First-principles data

| Formula | Symmetry | System | Functional | Remark | Result |
|---|---|---|---|---|---|
| 2×1-reconstructed (100) face of silicon with each row consisting of identically oriented NH2–Si–Si–H dimers | - | band of the scissor of NH2 bonded to Si (4 modes per cell) at the reacting site before the step N-H* + HfCl4 → N-HfCl3* + HCl, slab model with a cell area of 1.2 nm² | GGA-PBEsol | not checked against measurements | out-of-plane IR intensity per cell 37 km/mol |
| wurtzite gallium(III) nitride | - | rhenium on the gallium site, charge +2, spin 1, about C3v symmetry, nucleus: N with 4 Ga at 1.93 to 1.96 Å, 3.77 Å from the atom with the most spin, mean of 6 alike | HSE06 hybrid DFT | - | isotropic part of the nitrogen-14 hyperfine tensor 0.72 MHz; ¹⁴N anisotropic hyperfine constant b (A∥ = a + 2b) 0.14 MHz; integrated spin magnetization in the atom's Voronoi volume 0.005 electrons; net p-electron spin within the atom's projector augmented-wave sphere 0.003 electrons |
| bare InP(110) surface | - | etch step *PH2 + *PH → *P + PH3(g) (PH3 forming from PH2 and a neighbouring PH; once the site has reacted with 3 HBr), in-plane supercell area: 1.47 nm2 | RPBE//r2SCAN+rVV10 | not checked against measurements; a higher saddle may lie on the way; the initial surface may have a lower form; the reference surface relaxed to a lower form; the saddle covers only a later part of the step; the saddle covers only part of the step | reverse reaction barrier with the products still adsorbed 0.26 eV |
| adsorbate-free Ir (111) facet | - | surface Ir atom (bonded to 9 Ir, and to C of the adsorbate; 0.2 Å above the adsorbate-free surface's top heavy atom) beside the adsorbed product of the step Ni(CO)4 → Ni(CO)3* + CO*, adsorbed at a surface density of 0.98 × 10¹⁴ per cm² | PBEsol ΔSCF on r2SCAN+rVV10 geometries | its lab check passed, but had no case like this; the product may have lower forms | Ir 4f7/2 binding energy (referenced to the Fermi level, calibrated to one measured line) 60.97 eV; XPS chemical shift of Ir 4f7/2 from the substrate component 0.16 eV |
| rutile GeO2 | P42/mnm | Tc on Ge's site, charge 0, spin 3/2, about D2h symmetry, nucleus: O with 2 Ge at 1.86 Å and 1 Tc at 1.98 Å, 1.98 Å from the atom with the most spin, mean of 2 alike | r2SCAN on HSE06 geometries | in a test radical the isotropic part was over 25% off the all-electron value | ¹⁷O isotropic hyperfine coupling constant -1.04 MHz; uniaxial hyperfine constant b of the oxygen-17 nucleus (A∥ = a + 2b) -2.58 MHz |
| (0001) LaF3 surface | - | ligand transfer F* + SiHCl3 → Cl* + SiHFCl2, which hands Cl to a top La atom (originally bonded to 9 F), in-plane supercell area: 1.33 nm2 | r2SCAN+rVV10 | not checked against measurements; other bonds change too | reaction energy from the deepest bound state found to the separated products 0.74 eV |
| (101)-oriented alpha-cristobalite SiO2 with 4.9 Q3 Si-OH surface sites per nm² | - | band of the bend of OH bonded to Si (the higher in wavenumber of 2 such; one mode per cell) at the reacting site after the step O-H* + HfCp2Cl2 → O-Hf(C5H5)2Cl* + HCl, slab model with a cell area of 1.6 nm² | r2SCAN+rVV10 | not checked against measurements; the product may have lower forms | out-of-plane IR intensity per cell 2.5 km/mol |
| amorphous phase of MgSiO3 | - | reaction Si-O + H2 → Si-H + H-O of one molecule with one Si-O bond, one representative site: d(Si–O) = 1.68 Å, attacked Si neighbors 4 O, leaving O neighbors 2 Si + 1 Mg, ∠Si–O–X = 90°, 154° from this bond | PBE0-D3(BJ) on r2SCAN+rVV10 geometries | a learned potential made the glass | computed band gap at Γ of the host cell before the molecule is added 6.18 eV; computed E_g(Γ) of the cell in the reactant complex 6.32 eV; computed supercell bandgap at the Γ point in the transition state 6.27 eV; computed HOMO–LUMO gap of the product cell at Γ 6.28 eV |
| bare β-Si3N4(10-10) | - | F atom (in F4W; bonded to W; one of 4 alike) of reacted WF6 (split into F4W (on N) and 2 × F (on Si)), coverage 0.76 per nm² | r2SCAN+rVV10 | other products may be lower | d(F–W) 1.87 Å; vertical distance above the highest heavy atom of the adsorbate-free surface 2.2 Å |
| amorphous oxide of In and Zn in the atomic ratio 1:1 | - | In atom (bonded to 5 O; 3.12 Å from the defect) at interstitial H (charge +1; as a hydroxyl; nearest metals Zn at 2.3 Å, Zn at 2.3 Å, Zn at 2.6 Å, In at 2.6 Å and In at 2.8 Å) | HSE06 on r2SCAN geometries | such values missed their lab check, which had only other elements; a learned potential made the glass | C_Q(¹¹⁵In) 301 MHz |
| gas-phase SiCl(CH3)3 + CH3 → SiCl(CH2)(CH3)2 + CH4 abstraction transition state | - | doublet pathway | ωB97X-D3(BJ) | - | unsigned imaginary frequency ν_i 1814 cm-1; Hirshfeld charge of the first reactant fragment 0.00 e; total spin population on the atoms of the first reactant 0.49 |
| Mo occupying an interfacial Si site in the coincidence-matched Si-terminated CoSi2(111)/Ru(0001) heterostructure | - | 0.86 nm² of interface per solute atom, supercell with 7:13 surface cells, rotation angle 5.2°, in-plane strains in Ru of 2% and 2% | GGA-PBEsol | the same calculation in r2SCAN missed its lab check; an idealized interface, with no sites tried inside the Ru; the conductor would break within itself first | change in Griffith work of interfacial separation per solute atom (Rice-Wang, negative if embrittling), solute on the CoSi2 fracture surface -0.29 eV |
| amorphous oxide of In and Zn in the atomic ratio 2:1 | - | In atom (bonded to 5 O; 3.75 Å from the defect) at an O vacancy holding two H (charge +2; as one H on metal and a hydroxyl; the missing O was bonded to 3 In and 1 Zn; nearest metals In at 2.1 Å, In at 2.1 Å, In at 2.6 Å, Zn at 2.9 Å and In at 3.2 Å) | HSE06 on r2SCAN geometries | such values missed their lab check, which had only other elements; a learned potential made the glass | C_Q(¹¹⁵In) -114 MHz |
| silicon diffusion along the (11-24)[1-100] symmetric tilt grain boundary in hexagonal close-packed ruthenium | - | - | RPBE | the same calculation in r2SCAN missed its lab check | substitutional silicon energy relative to the most stable silicon state there 0.06 eV; energy of the Si–vacancy complex on Ru sites above the most stable Si configuration there 1.30 eV; excess energy of interstitial or interstitialcy Si over the most favorable Si state there 0.00 eV |
| HCOO on the (321) surface of molybdenum precovered with 3.0 (CH3)3CN species per nm² | - | periodic surface cell of 1.67 square nanometres | r2SCAN+rVV10//rev-vdW-DF2 | the same calculation in rev-vdW-DF2 missed its lab check on clean surfaces; the layer rearranges into a higher form than its reference, and a lower one may exist; the layer has a lower arrangement that the search missed; the search may have missed a lower arrangement of the layer; the clean surface's cell may differ in width | change in adsorbate binding energy from the clean surface (positive = weakened, negative = strengthened) 0.17 eV |
| HfSiO4 | I41/amd | N on O's site next to P on Si's site, charge -1, spin 1/2, about C1 symmetry, nucleus: O with 1 Si at 1.61 Å and 2 Hf at 2.17 to 2.18 Å, 2.17 Å from the atom with the most spin | HSE06 hybrid DFT | this charge is never the stable one | oxygen-17 hyperfine interaction tensor eigenvalue closest to zero 4.92 MHz; oxygen-17 hyperfine interaction tensor eigenvalue with the middle absolute value 9.36 MHz; ¹⁷O principal hyperfine coupling constant (largest in magnitude) 9.80 MHz; core-polarisation term of the isotropic ¹⁷O HFCC 0.12 MHz |
| w-ZnO:Cd with Cd at 25% of cation sites | - | (0001) film, 0% epitaxial strain, one Zn36Cd12O48 SQS supercell | GGA-PBEsol | not checked against measurements | a 3.321 Å; unit-cell parameter c 5.325 Å |
| zinc blende gallium(III) arsenide | F-43m, cubic | oxygen on the arsenic site complexed with a vacancy on the arsenic sublattice, spin-polarized, total moment 1 μB at charge state +1 and 0 μB at charge state 0, not the lowest-energy structure but a metastable one at charge state +1 | DD-r2SCAN | one charge is never the lowest (negative U); one vibration describes it poorly; from an extrapolated curve; such values missed their lab check | dimensionless Huang–Rhys coupling constant S for the defect relaxing in charge state +1 from its charge 0 geometry 51 |
| non-crystalline In–Ga–Zn oxide with [In]:[Ga]:[Zn] = 2:3:1 | - | Zn atom (bonded to 4 O; 3.82 Å from the defect) at an O vacancy (charge +2; the missing O was bonded to 2 In and 2 Ga; nearest metals Ga at 2.4 Å, In at 2.5 Å, Ga at 2.6 Å, In at 2.9 Å and In at 3.6 Å) | LAK on r2SCAN geometries | such values missed their lab check; a learned potential made the glass | C_Q(⁶⁷Zn) 14.0 MHz |
| α-aluminum oxide | - | carbon on the oxygen site, total spin moment of 1 μB in the +3 charge state and 0 μB in the +2 charge state | HISS | it has rearranged away from the named sites; such values missed their lab check | PL FWHM (0 K, electron capture, initial charge +3) 0.88 eV; free-to-bound emission linewidth at 0 K (hole capture in charge state +2) 0.88 eV |
| aqueous cleavage of the Si-Si bond of Si(OH)2-Si on an edge of a ten-atom cage cut from silicon and capped with H, as on a (100) face (a cluster model of silicon) by acid hydrolysis with H3O⁺ | - | explicit solvation by 3 extra waters, 1 molar etchant, direct channel, not via an adduct | PBE0-D3(BJ)/SMD//B3LYP-D4 | this method missed its lab check; the change with temperature is unreliable; probably too high, as the hydronium must stay beside the bond | base-10 logarithm of the per-bond Eyring rate in s⁻¹ at 80 °C and an etchant concentration of 1 mol L⁻¹ -6.4; base-10 logarithm of the per-bond Eyring rate in s⁻¹ at 160 °C and an etchant concentration of 1 mol L⁻¹ -5.0 |
| NH2/H-terminated AlN(10-10) (one NH2 on each top-layer Al, one H on each top-layer N) | - | O atom (bonded to Mo; accepting an H bond from N; one of 2 alike) of intact adsorbed MoO2Cl2, adsorbed at a surface density of 1.08 × 10¹⁴ per cm² | r2SCAN ΔSCF on r2SCAN+rVV10 geometries | not checked against measurements | initial-state component of the O 1s binding energy shift with respect to O bound to Mo in gaseous MoO2Cl2 -2.26 eV |
| carbon (C) | Fd-3m, cubic | substitutional gold dopant, total spin moment of 3 μB in the 0 charge state and 2 μB in the -1 charge state | r2SCAN meta-GGA | such energies were too low in their lab check | E_em^vert (e⁻ capture, initial q = 0) 1.20 eV; E_opt (vertical), electron photoionization to the conduction band from charge -1 1.52 eV; vertical emission energy for radiative hole capture at charge state -1 2.83 eV; E_opt (vertical), hole photoionization to the valence band from charge 0 3.16 eV |
| monoclinic zirconium dioxide | P21/c, monoclinic | calcium on the zirconium site complexed with hydrogen at an interstitial site, charge 0, spin 1/2, about C1 symmetry, nucleus: Zr with 7 O at 2.09 to 2.17 Å, 2.09 Å from the atom with the most spin | HSE06 hybrid DFT | this charge is never the stable one | ⁹¹Zr nuclear quadrupole coupling constant (NQCC) -37.4 MHz; η_Q 0.26; integrated spin magnetization in the atom's Voronoi volume -0.021 electrons; l = 0 projected spin population in the atom's PAW sphere -0.003 electrons; net p-electron spin within the atom's projector augmented-wave sphere -0.001 electrons; integrated d spin density inside the atomic PAW sphere -0.016 electrons |